Simulation summary

Ti(N(CH3)2)2Cp adsorbed on Si-terminated C49-TiSi2(021) (axes a < c < b) by rev-vdW-DF2 (remark: this method missed its lab check; some starts fell apart, so it may be short-lived) → E$_{form}$ using solid Ti and CH$_{4}$, NH$_{3}$ and H$_{2}$ gases as references 5.91 eV
CF$_{2}$C(O)CHC(CF$_{3}$)(O)O on Cu(111) by r2SCAN+rVV10//rev-vdW-DF2 (remark: the same calculation in rev-vdW-DF2 missed its lab check) → formation energy w.r.t. H$_{2}$O(g) + CH$_{4}$(g) + HF(g) + H$_{2}$(g) 10.87 eV